Computed values

compound & system & theory & remark & Al segregation energy with respect to the middle of the slab (negative values favor segregation) [eV per Al] \\
\hline
substrate-free HfO$_2$ film with a thickness of 6 cation layers, cut parallel to the (001) plane of the polar Pca21 crystal & polarization along c, 1×2 surface cell, positive and negative polar surfaces bearing 2 OH⁻ and 2 H⁺ respectively, Al-doped (2 on Hf sites, with 1 O vacancy, per 52 Å² cell), dopants in the surface cation layer on the negative side & LDA on r²SCAN+rVV10 geometries & the same calculation in r2SCAN+rVV10 missed its lab check; the doped film is only metastable with the dopants in the middle & -1.093 \\